{"formula": "TaF2* + H* → TaF* + HF* on Al-terminated Al3Ta(110)", "xc": "harmonic transition-state theory on rev-vdW-DF2", "remark": "this method missed its lab check on barriers; the saddle is only one stage's, and another may be higher; DFT didn't follow the whole path", "log10 of the forward reaction rate per site in s⁻¹ at unit coverages and 200 °C": -5.6, "log10 of the forward reaction rate per site in s⁻¹ at unit coverages and 300 °C": -2.3, "log10 of the forward reaction rate per site in s⁻¹ at unit coverages and 400 °C": 0.0, "log10 of the reverse rate constant in s⁻¹ at 300 °C, per site at unit coverages": 10.5}